Computed values

r2SCAN meta-GGA run on ordered Ga0.5Al1.5BP3 (C2), neutral Al_P center (next to 2 Al and 2 B), 36-atom simulation cell, with respect to the elemental phases finished: formation energy = 2.5 eV
HSE06+D3(BJ) run on ordered Hf0.8Zr0.2S1.6Te0.4 (P3m1), Se_S center (site 2 of 8), 1/24 substitution finished: density of states within about 0.4 eV of the Fermi level = 0.168 states/eV per atom
HSE06 hybrid DFT run on Au2Ni2Y2La (P-1) finished: formation energy = -0.6 eV per atom
mBJ run on ordered CuGa0.5Al0.5O2 (Pmma), neutral F_i center, periodic cell with 32 atoms finished: net spin moment of the cell = 1 μB, largest spin moment on one atom = 0.420 μB
PET-OMat-S (machine-learned potential) run on Fe6MgCaO10 (Amm2) finished: highest zone-centre vibration of the computed cell = 643.1 cm⁻¹
r2SCAN meta-GGA run on TaTiGe (I4/mmm), (001) surface plane, 14.1 Å thick finished: density of states within about 0.2 eV of the Fermi level = 0.602 states/eV per atom
GGA-PBEsol run on Mo5NbTa2 (I4/mmm), Hf_Nb center, 1/4 substitution finished: substitution energy = 0.3 eV
r2SCAN+SOC run on Al4RhIr3 (I4/mmm), Ge_Al center, 1/16 substitution (remark: doubtful: it includes the strain energy of another functional's geometry) finished: substitution energy = 2.6 eV
r2SCAN meta-GGA run on Cu2CdGeTe4 (I-42m), Pt substituting for Cu, 1 in 8 finished: substitution energy = 0.6 eV
r2SCAN meta-GGA run on Ge3C2 (Imm2), neutral V_Ge center (next to 2 C), periodic cell with 30 atoms finished: mean outward shift of the defect site's first shell of neighbours = 0.188 Å, largest shift of a host atom = 0.481 Å
r2SCAN meta-GGA run on AlCuGe (F-43m), (110) surface plane, 10.1 Å thick finished: calculated band gap = 0.0 eV
r2SCAN meta-GGA run on Cd6S4SeTe (P1), Al_Cd center (next to 2 S, 1 Se and 1 Te), 1/12 substitution finished: substitution energy = 0.4 eV
r2SCAN+rVV10 run on MnS2O6F2 (P-3), neutral V_S center, periodic cell with 33 atoms (remark: doubtful) finished: net spin moment of the cell = 9 μB
MACE-MPA-0 (machine-learned potential) run on Ca3Al3Si2TaO14 (P321), Cd substituting for Al, 1 in 9 finished: substitution energy = 6.0 eV
r2SCAN+D3(BJ) run on Bi2PoSe2 (R3m) finished: lattice constant a = 4.257 Å, lattice constant c = 29.79 Å, density = 8.363 g/cm³, mean distance to the nearest neighbour = 3.001 Å, mean spacing of the layers = 9.929 Å
HSEsol run on SrTa2O6 (C2/m), (010) surface, 3.9 Å film finished: electron affinity = 3.3 eV